DFT results

AlSc2N in P6_3/mmc by r²SCAN => lattice constant a 3.204 Å, lattice constant c 14.51 Å, density 3.370 g/cm³, mean distance to the nearest neighbour 2.422 Å
AlIn4P5 in R3m by PET-OMAD-S (machine-learned potential) => lowest optical phonon at the zone centre (negative if imaginary) 39.65 cm⁻¹
infinite-layer CuSrO2 by r²SCAN => volume 13.2 Å³ per atom
TaIr2In in Fm-3m by DFT-LDA => density of states within about 0.2 eV of the Fermi level 1.283 states/eV per atom, mean Fermi velocity 2.448 10⁵ m/s
SnZnRuTi in I-4m2 by LAK => volume 16.5 Å³ per atom
CdK2GeSe4 in I-4 by SevenNet-0+D3(BJ) (machine-learned potential) => volume 29.3 Å³ per atom
Au2W3Ti3 in R32 by PET-MAD-S 1.6 (machine-learned potential) => volume 16.1 Å³ per atom
KHI2 in P63/mmc by HSE06+BSE => binding energy of the lowest direct exciton 1.306 eV, energy of the lowest bright exciton 3.589 eV, refractive index at 589 nm with excitons 2.040
SnCo3CaGe in P-6m2, using the CaRh3SnGe cell parameters by HSE => calculated band gap 0.00 eV
CuVZr in Imma by GGA-PBEsol => bulk modulus 146 GPa
Ni3PtSe6 in R3 by TM => volume 17.7 Å³ per atom
AgIrS2 in R3m, on the lattice of KIrS2 by GW (G₀W₀@r²SCAN) => calculated smallest direct gap 0.740 eV
Ti2Si5C7 in R3m by GGA-PBEsol => shear modulus (Hill average) 87.26 GPa, Young's modulus (Hill average) 228.9 GPa, elastic constant C11 399.2 GPa, elastic constant C12 114.0 GPa, elastic constant C13 93.69 GPa
HgMg3Te4 in P-43m, at p = 6 GPa by PBEsol+D3 => calculated band gap 1.71 eV
ZrCaF6 in Fm-3m, using the CaTiF6 cell parameters by DD-r²SCANH => calculated band gap 13.79 eV
Hg3SSe2 in P31m by PET-MAD-S 1.6 (machine-learned potential) => bulk modulus 49 GPa